Calculated properties

We ran HSE06@PBE on a 2D sheet of GeC (P63/mmc) (1 ML) and found that its calculated minimum vertical band gap is 2.842 eV.
We ran r2SCAN on a 2D sheet of HfZr2TiS8 and found that its ionization potential (IP) is 6.63 eV.
When the (001) surface of clinopyroxene MgGeO3 (C2/c) (5.1 Å film) is calculated with PBE (remark: doubtful: the cells may differ in a second way, such as a distortion that only some of them made, so their differences needn't come from the stated change), the ionization potential (IP) is 6.32 eV.
We ran PBEsol on Sr2CaGa3Ge3H3 (R3) and found that its ρ_calc is 4.952 g/cm³, its average nearest-neighbour interatomic distance is 2.099 Å, its lattice parameter a is 7.213 Å, its lattice parameter c is 14.41 Å, its average distance from Ca to its 3 nearest neighbors is 2.348 Å and its average distance from Sr to its 3 nearest neighbors is 2.476 Å.
When substitutional arsenic on the sulfur site (next to 3 Mo) in MoZrS4 (P-6m2) (substitution level 1/16) is calculated with PBE+D3(BJ), the substitution energy E_sub is 1.52 eV.
When the (110) surface of CsKSnCl6 (F-43m) (7.4 Å film) is calculated with MACE-MPA-0 (machine-learned potential), the surface formation energy is 0.07 J/m².
We ran revPBE on the PdAuSn8 (010) surface (C222) (17.3 Å thick layer) and found that its electron work function is 3.86 eV.
We ran PBE on substitutional iron on the titanium site (site 3 of 3) in Ba2SrTi3O9 (Cm) (substitution level 1/6) (remark: doubtful) and found that its substitution energy E_sub is 6.26 eV.
When a 2D sheet of Nb3SnSe8 is calculated with PET-OMat-S (machine-learned potential), the E_form is -0.64 eV atom⁻¹.
We ran PBE on the HfSnO4 (010) surface (Cmmm) (3.5 Å thick layer) and found that its surface formation energy is 1.89 J/m².
When AgCuNiSn (Pm) is calculated with PET-OMat-S (machine-learned potential), the G_Hill is 29.32 GPa, the E_Hill is 80.51 GPa and the Poisson's ratio (Voigt–Reuss–Hill average) is 0.373.
We ran PBE0@PBE on the Al3P2As (010) surface (Imm2) (5.9 Å thick layer) and found that its calculated band-gap energy is 1.45 eV.
When substitutional niobium on the zirconium site in HfZrSe3Te (Pm) (substitution level 1/4) is calculated with PBE (remark: doubtful: it includes the strain energy of another functional's geometry), the substitution energy E_sub is 2.09 eV.
We ran PBEsol on InAlPAs (Cc) and found that its E_form is -0.35 eV atom⁻¹.
We ran r2SCAN on rock-salt MgSe (Fm-3m) and found that its V/N is 20.4 Å3/atom.
We ran PBE+D3(BJ) on the 3R-CuInO2 (10-10) surface (5.8 Å thick layer) and found that its electron work function is 5.42 eV.